{"compound": "C", "space_group": "Fd-3m", "system": "Mo substitutional, charge 0, spin 1, about Td symmetry, nucleus: C with 4 C at 1.54 to 1.56 Å, 2.96 Å from the atom with the most spin, mean of 12 alike", "method": "PBEsol on HSE06 geometries", "¹³C isotropic hyperfine parameter a_iso [MHz]": 0.22, "anisotropic ¹³C HFC A_aniso (A∥ = A_iso + 2A_aniso) [MHz]": 0.66, "Voronoi atomic spin population ρ [electrons]": 0.004}